First-principles data

Compound	Space group	System	experiment	Functional	Remark	Result
Sc2TeSe2	Immm	antisite Se on the Te sublattice, growth conditions giving the lowest defect formation energy	-	r2SCAN+rVV10 with HSE06 band edges	-	formation energy E_f of the defect with charge 0 for a Fermi level at the top of the valence band 0.17 eV
Ge2S3	Pnma	P atom occupying a S lattice site, 4c site (0.03, 0.25, 0.4), most favorable growth conditions for this defect	-	r2SCAN+rVV10 with HSE06 band edges	further charges may be stable	formation energy with the Fermi level at midgap 0.83 eV
orthorhombic CsPbBr3	Pnma	(010) surface, ending in half a plane of Pb over Br, from the bulk band edges	-	HSE06 hybrid DFT	-	EA 2.62 eV
HgCd2S3	Cmc2_1	Cd vacancy	-	r2SCAN+rVV10 with HSE06 band edges	-	(0/−2) defect level above the top of the valence band 0.79 eV; (0/−2) defect level below the bottom of the conduction band 0.82 eV
Co4Ga3Ge(100) surface	P4/mmm	top layer half a plane of Co, then Ga3Ge	-	r2SCAN meta-GGA	-	Δz of surface Co (positive away from the slab center) -0.21 Å
BaDyCuTe3(130) surface	Cmcm	top layer Cu, then Ba	-	r2SCAN+rVV10	4f levels left out	average surface stress (f_xx + f_yy)/2 (positive in tension) 0.6 N/m
yavapaiite-type BaGe(PO4)2	-	neutral Ba vacancy, Ba-rich regime	-	r2SCAN meta-GGA	-	defect formation energy (no ionic relaxation) 12.66 eV; total magnetic moment change ΔM 1.9 μ_B
BaSc2Te4	Pnma	interstitial Te, growth conditions giving the lowest defect formation energy	-	r2SCAN+rVV10 with HSE06 band edges	further charges may be stable	formation energy with the Fermi level at midgap 1.81 eV
8H-ZnS	P63mc	Cl on S's site, site 2b at 1/3 2/3 0.84	ZnS (phase not stated): defect level below the conduction band 0.1 eV (for Cl, donor, Cl on S site)	r2SCAN with HSE06 band edges	-	(+1/0) defect level above the top of the valence band 3.35 eV; (+1/0) defect level below the bottom of the conduction band 0.04 eV; (0/−1) defect level above the top of the valence band 3.36 eV; (0/−1) defect level below the bottom of the conduction band 0.03 eV
Sr2Sc2(B2O5)(BO3)2	P-1	B vacancy, 2i site at (0.15, 0.84, 0.9)	-	r2SCAN with HSE06 band edges	-	(+2/+1) defect level above the top of the valence band 0.45 eV; (+2/+1) defect level below the bottom of the conduction band 6.02 eV; (+1/0) defect level above the top of the valence band 1.35 eV; (+1/0) defect level below the bottom of the conduction band 5.11 eV; (0/−1) defect level above the top of the valence band 2.07 eV; (0/−1) defect level below the bottom of the conduction band 4.40 eV
3C-gallium(III) phosphide	-	Cd atom occupying a Ga lattice site adjacent to the P vacancy	-	HSE06 hybrid DFT	shallow levels aren't counted	most positive stable net charge 2 e; most negative thermodynamically stable charge state -2 e
MgIn2Se2S2(0001) surface	R-3m	top layer Se, then In, from the bulk band edges	-	HSE06 hybrid DFT	-	ionisation energy 6.33 eV